monoclinic hafnia, scandium–carbon complex (Sc$_\text{Hf}$–C$_\text{O}$), charge +1, spin 1, on the O site with 3 Hf at a mean 2.08 Å, about C1 symmetry, nucleus: Sc with 6 O at 2.06 to 2.19 Å and 1 C at 2.31 Å, part of the defect, 2.31 Å from the atom with the most spin | DD-PBE0 on HSE06 geometries (remark: the ground state is unsure) | ∫(ρ↑ − ρ↓) dV over the atom's Voronoi cell: 0.100 electrons
amorphous Ga-Zn oxide (Ga:Zn = 2:1), Ga atom (neighbours O at 1.80, 1.82, 1.86 and 1.88 Å; nearest metal Zn at 2.72 Å; 4.77 Å from the defect) at an O vacancy holding one H (charge 0; as H on metal; the missing O was bonded to 2 Ga and 2 Zn; nearest metals Ga at 1.8 Å, Ga at 2.0 Å, Zn at 2.1 Å, Zn at 2.7 Å and Zn at 2.8 Å) | HSE06 on r2SCAN geometries (remark: not checked against measurements; a learned potential made the glass; this method's Ga and In couplings were 30 to 70% too small in two measured radicals; the isotropic part lacks core polarization; this form is never the stable one in HSE06) | ⁶⁹Ga Fermi-contact hyperfine constant: 51.9 MHz | gallium-69 principal hyperfine value of least magnitude: 50.0 MHz | principal ⁶⁹Ga hyperfine coupling constant of intermediate magnitude: 50.5 MHz | ⁶⁹Ga hyperfine principal value (largest in magnitude): 55.2 MHz
O vacancy close to the GaN(0001)/Al$_2$SiO$_5$ interface, 3.3 Å into the amorphous Al2SiO5 from interface 1, the Ga face, (0001), of GaN against Al2SiO5, at a site bonded to 2 Al + 1 Si | HSE06 hybrid DFT (remark: one site in one model; includes a wider rearrangement of the stack; not converged with the cell's size; a lower structure may be missing; this method missed its lab check; includes rebonding) | total mass-weighted displacement, +2/0: 19.0 amu^½ Å
Cu (space group Fm-3m), ordered alloy with Au on 1 of 16 Cu sites, neutral Cu15Au cell of symmetry Im-3m, in tension along [110], other stresses relaxed | r2SCAN meta-GGA | volume change at 10% tensile strain: 1.4 %
gaseous sulfur hexafluoride (SF6), F atom (bonded to S; one of 6 alike), isolated molecule | all-electron r2SCAN ΔSCF on r2SCAN+rVV10 geometries | E$_B$(F 1s) − E$_B$(F 1s, F bonded to H in HF gas): 0.56 eV
hexagonal La2O3 (space group P-3m1), N on O's site, net spin 2 μB at charge +3 and 1 μB at charge +2 | HISS (remark: one charge is never the lowest (negative U); such values missed their lab check) | vertical optical emission energy, conduction band to defect, charge +3 before capture: 2.43 eV | E$_{abs}$ for electron photoemission to the conduction band from q = +2 (vertical): 5.26 eV
alpha-quartz silica, lithium–hafnium complex (Li$_\text{i}$–Hf$_\text{Si}$), charge 0, spin 1/2, about C2 symmetry, nucleus: O with 2 Si at 1.62 to 1.63 Å, 3.49 Å from the atom with the most spin, mean of 2 alike | PBEsol on HSE06 geometries (remark: this charge is never the stable one) | a$_{iso}$(¹⁷O): -11.8 MHz | ¹⁷O anisotropic hfi parameter (A∥ − a)/2: -0.69 MHz | C$_Q$(¹⁷O): -5.21 MHz | ∫(ρ↑ − ρ↓) dV over the atom's Voronoi cell: 0.014 electrons
diffusion of the Ni self-interstitial along the coincidence interface of NiAl(110) with N-terminated wurtzite AlN(000-1), matched at 8:11 surface cells, rotated by 12.4°, AlN strained by 3.7% and -2.7% | r2SCAN meta-GGA (remark: this method missed its lab check; an idealized interface) | ΔE$_{seg}$ (reference: same defect in bulk NiAl, negative = segregation favored): -3.43 eV
second transition state in the aqueous oxidation of the Ge-Ge bond of Ge(OH)3-GeH3 (a cluster model of germanium) by peracetic acid with HF, 3 further explicit waters, etchant at 1 mol/L, its parts already together, multistep oxidation; at this point: 3 H transfers | B3LYP-D4/C-PCM | Ge–Ge(leaving group) distance: 2.439 Å | imaginary frequency magnitude: 568 1/cm
β-gallium(III) oxide, substitutional bromine impurity at the oxygen site, on the O site with 3 Ga neighbours at a mean 1.91 Å, net spin 1 μB at charge +2 and 0 μB at charge +1 | DD-r2SCAN (remark: one charge is never the lowest (negative U); from an extrapolated curve; such barriers missed their lab check, and real ones can be far lower) | electron capture barrier from Marcus theory (initial charge state +2): 1.98 eV
wurtzite GaN (space group P63mc), Li on Ga's site next to interstitial Li, charge -1, atom: Li with 4 N at 1.85 to 2.23 Å and 1 Li at 1.92 Å, part of the defect | r2SCAN meta-GGA | ground-state q$_{Bader}$(Li): 0.82 e
bare Al(111) slab, surface Al atom (bonded to 6 Al, and to B of the adsorbate; 0.3 Å above the adsorbate-free surface's top heavy atom) beside the adsorbed product of the step B2H6 → H* + B2H5* (B2H6 dissociates at its B-H bond), coverage 0.91 per nm² | PBEsol ΔSCF on r2SCAN+rVV10 geometries (remark: its lab check passed, but had no case like this; the product may have lower forms) | E$_B$(Al 2p3/2) (E$_F$ = 0, calibrated to one experimental line): 72.59 eV | Al 2p3/2 chemical shift referenced to the substrate's own Al 2p3/2 line: -0.06 eV
wurtzite Ga$_{0.67}$Sc$_{0.33}$N(0001) film sandwiched between two Au(111) electrodes under short-circuit boundary conditions, 8 cation planes thick, ordered alloy with zigzag chains of the rarer cation, fcc Au strained to fit the film, abrupt single-domain model, at the interface that the polarization points toward | r2SCAN+rVV10 (remark: not checked against measurements) | interfacial Ga–Au contact density (Ga in the film, Au in the electrode): 14.1 per nm² | d$_{min}$(Ga_film–Au_electrode): 2.54 Å | average contact length d$_{avg}$ from gallium in the film to gold in the electrode: 2.83 Å | interfacial Sc–Au contact density (Sc in the film, Au in the electrode): 10.6 per nm² | d$_{min}$(Sc_film–Au_electrode): 2.89 Å | average contact length d$_{avg}$ from scandium in the film to gold in the electrode: 2.97 Å
aluminum nitride, hydrogen–boron complex (H$_\text{i}$–B$_\text{Al}$), net spin 0 μB at charge +1 and 1 μB at charge 0 | HSE06 hybrid DFT (remark: one charge is never the lowest (negative U); such barriers missed their lab check, and real ones can be far lower) | classical barrier for electron capture at charge state +1 (configuration-coordinate diagram): 0.11 eV | electron capture barrier from Marcus theory (initial charge state +1): 0.01 eV | height of the crossing point above the initial-state minimum in the configuration coordinate diagram, hole capture at q = 0: 1.95 eV
amorphous In-Ga-Zn oxide (In:Ga:Zn = 2:1:3), O atom (bonded to 2 In and 1 Zn; 3.33 Å from the defect) at an O vacancy holding two H (charge +2; as one H on metal and a hydroxyl; the missing O was bonded to 3 In and 1 Zn; nearest metals In at 2.1 Å, In at 2.1 Å, Zn at 2.5 Å, In at 2.6 Å and Zn at 3.2 Å) | LAK on r2SCAN geometries (remark: such values missed their lab check; a learned potential made the glass) | nuclear quadrupole coupling constant C_Q of ¹⁷O: 3.05 MHz
the reaction CH3CH2OH* → CH3CHOH* + H* on Mo(110) precovered with 1.1 PhMe per nm², 1.75 nm² cell | rev-vdW-DF2 (remark: this method missed its lab check on clean surfaces' barriers) | E$_a$ from the adsorbed reactant: 0.68 eV | E$_a$,rev (from separately adsorbed products): 1.18 eV
sinoite (disilicon dinitride oxide), substitutional scandium impurity at the silicon site, charge +1, spin 1, about C1 symmetry, nucleus: O with 2 Si at 1.61 to 1.64 Å, 2.64 Å from the atom with the most spin | HSE06 hybrid DFT | ¹⁷O HFC principal value A$_{ii}$ (lowest in magnitude): -3.62 MHz | intermediate-magnitude principal value of the ¹⁷O hyperfine tensor: -3.81 MHz | ¹⁷O A-tensor eigenvalue of largest magnitude: -10.9 MHz | core contribution to the ¹⁷O Fermi contact term: 1.82 MHz
the reaction Ni(tmeda)Cl2* → Ni(CH3N(CH2)CH2CH2N(CH3)CH3)Cl2* + H* on Al-terminated Ni2Al3(10-11), tmeda: tetramethylethylenediamine | harmonic transition-state theory on optB88-vdW//rev-vdW-DF2 (remark: the same calculation in rev-vdW-DF2 missed its lab check on barriers; it probably has a faster way to split) | 200 °C forward rate constant, log10(k/s⁻¹): -0.3 | 300 °C forward rate constant, log10(k/s⁻¹): 2.0 | 400 °C forward rate constant, log10(k/s⁻¹): 3.6 | log10 of the backward rate constant in site⁻¹ s⁻¹ at 300 °C and unit coverages: -2.0 | log10 of the fraction of gas-phase collisions with the surface that lead to reaction at 300 °C: 0.0
SiH$_2$I$_2$ adsorbed on 4H-SiC(0001) with monolayer H termination of the top Si atoms, coverage 1.02 per nm², intact | ωB97M-V//r2SCAN+rVV10 (remark: not checked against measurements) | adsorption energy, negative when adsorption is favourable: -0.42 eV
Ru/o-HfO$_2$/Ru stack in short circuit ((111)-oriented Pca2_1 film, (0001)-oriented metal), 6 cation planes thick, hcp Ru strained to fit the film, abrupt single-domain model, polarization counted from cubic fluorite, with 1 O added for each outermost cation at its top interface, at the bottom electrode | TASK on r2SCAN+rVV10 geometries (remark: the same calculation in r2SCAN+rVV10 missed its lab check; includes any change in the interface's bonding) | change in the interfacial barrier E$_C$ − E$_F$ on ferroelectric switching (P away from minus toward the electrode): -0.18 eV
(-111) face of bare monoclinic ZrO$_2$, ordered monolayer of C6H6O (R-OH → RO* + H*, R = phenyl, H* on a surface anion), 4.51 molecules per nm², 2 per cell | rev-vdW-DF2 (remark: this kind of calculation missed its lab check; such changes were mostly too negative) | ΔΦ (vacuum level shift, no band bending): -0.52 eV
dissociation of aqueous [Ba(C$_2$O$_4$)(H$_2$O)$_8$] into [Ba(C$_2$O$_4$)(OH)(H$_2$O)$_6$]⁻, H⁺ and H$_2$O, ligand, in any protonation state: oxalate | PBE0-D3(BJ)/SMD//B3LYP-D4 with 12 explicit outer waters (remark: the same calculation in ωB97M-V/SMD missed its lab check; the method's mean absolute error on like measurements is 2.2 log units) | −log K$_a$ at 25 °C: 12.8
a (111) superlattice of rock-salt MgO and CaO, 3 and 1 cation planes in turn, stress-free, space group R-3m, pseudocubic axes a ≤ b ≤ c | DFT (PBEsol) (remark: the same calculation in r2SCAN+rVV10 missed its lab check) | frequency of the a-polarised soft phonon: 337 1/cm | b-axis soft-mode frequency: 337 1/cm | c-axis soft-mode frequency: 337 1/cm | fraction of the a-axis ionic permittivity due to the soft mode: 0.23 | soft-mode fraction of the ionic dielectric tensor component ε$_{ion}$,bb: 0.23 | fraction of the c-axis ionic permittivity due to the soft mode: 0.23
Sn(NMe2)4 adsorbed on fluorinated bixbyite Y2O3(111), with 3.1 bridging F per nm², coverage 0.52 per nm², intact | RPBE-D3//r2SCAN+rVV10 (remark: not checked against measurements) | adsorption energy, negative when adsorption is favourable: -1.85 eV
O-vacancy defect near the interface of an amorphous ZrO$_2$ film on amorphous SiO$_2$, 4.1 Å into the amorphous SiO2 from interface 2, at a site bonded to 2 Si | HSE06 hybrid DFT (remark: one site in one model; a metastable level; not converged with the cell's size; this method missed its lab check) | E$_t$ − E$_v$ (+2/+1), a-ZrO$_2$: 3.08 eV | E$_c$ − E(+2/+1), amorphous ZrO$_2$: 1.98 eV | E$_t$ − E$_v$ (+2/+1), a-SiO$_2$: 3.58 eV | E$_c$ − E(+2/+1), amorphous SiO$_2$: 3.89 eV
diamond (carbon), substitutional zinc atom, charge +1, spin 3/2, about Td symmetry, nucleus: C with 4 C at 1.53 to 1.54 Å, 3.72 Å from the atom with the most spin, mean of 12 alike | PBEsol on HSE06 geometries | ¹³C Fermi contact term a: 1.24 MHz | dipolar part of the ¹³C hyperfine interaction, (A∥ − A$_{iso}$)/2: 0.59 MHz | ∫(ρ↑ − ρ↓) dV over the atom's Voronoi cell: 0.011 electrons
C-for-O substitution with extra H near the interface of a-SiO$_2$ capping a-InGaZnO$_4$ (model 2), 3.4 Å into the amorphous InGaZnO4 from interface 2 | HSE06 hybrid DFT (remark: one site in one model; includes a wider rearrangement of the stack; its depth differs with its charge; not checked against measurements) | H binding energy with E$_F$ at the conduction band edge of a-InGaZnO$_4$ (free-atom reference, positive = bound): 2.80 eV
4-atom In cluster on bare C54 TiSi$_2$, (001) face, lowest form found, unreacted with the surface | r2SCAN+rVV10 (remark: this method missed its lab check; rests on an intact structure that is metastable against reacting with the surface; the thin slab distorts; the surface is metastable, as it has a lower form) | binding energy per atom relative to isolated adatoms (positive = bound): 0.25 eV | reaction energy for cluster(N) → cluster(N−1) + isolated adatom, all adsorbed: 0.39 eV | reaction energy for dissociation into adsorbed fragments of 2 and 2 atoms: 0.00 eV
F-43m BAs with [Si_B] = 2.3×10²¹ cm⁻³ (6.25% of B sites), periodic array of neutral dopants, at the undoped r2SCAN lattice, no spin-orbit coupling | LAK on r2SCAN geometries (remark: not checked against measurements) | Fermi energy measured from the bottom of the conduction band for rigid filling of the undoped host bands with as many electrons: 0.436 eV | Fermi-level DOS of the undoped crystal in the rigid-band approximation (RBA) at the same electron density n: 9.3e+21 per eV per cm³
non-crystalline In-Ga oxide of metal composition In:Ga = 1:5, Ga atom (bonded to 5 O; 3.62 Å from the defect) at an O vacancy holding one H (charge -1; as H on metal; the missing O was bonded to 1 In and 2 Ga; nearest metals Ga at 1.3 Å, Ga at 2.0 Å, In at 2.2 Å, Ga at 3.5 Å and Ga at 3.6 Å) | r2SCAN meta-GGA (remark: not checked against measurements; a learned potential made the glass; metals trap two of the electrons, and in HSE06 such forms are almost never as stable as charge +1; without the cell's charged background, about 0.2 eV higher per unit of positive charge; with the core hole its sign may differ) | initial-state gallium 1s core-electron binding energy minus its mean value in the film without defects: -0.17 eV | Ga 1s binding energy shift in the initial-state approximation, relative to the same atom without the defect: -0.14 eV
non-crystalline In-Ga oxide of metal composition In:Ga = 2:1, In atom (bonded to 6 O; 2.76 Å from the defect) at interstitial H (charge -1; as a hydroxyl; nearest metals In at 2.1 Å, In at 2.4 Å, In at 2.4 Å, In at 2.7 Å and In at 2.8 Å) | r2SCAN meta-GGA (remark: not checked against measurements; a learned potential made the glass; the structure isn't a minimum in HSE06; it may ionize in a larger cell; metals trap two of the electrons, and in HSE06 such forms are almost never as stable as charge +1; without the cell's charged background, about 0.2 eV higher per unit of positive charge; with the core hole its sign may differ) | initial-state indium 1s core-electron binding energy minus its mean value in the film without defects: -0.08 eV | In 1s binding energy shift in the initial-state approximation, relative to the same atom without the defect: 0.04 eV
surface step Ni(CO)$_4$(ads) → Ni(CO)$_3$(ads) + CO(ads) on Al/Ni-terminated NiAl(110) with a preadsorbed CO coverage of 6.4 nm⁻², 0.94 nm² cell | r2SCAN+rVV10//rev-vdW-DF2 (remark: the same calculation in rev-vdW-DF2 missed its lab check on clean surfaces' barriers; the clean surface was searched harder than the layer; it binds differently on the clean surface; the clean surface's value is doubtful) | transition-state energy relative to that on the clean surface, both referenced to the gas phase: 1.89 eV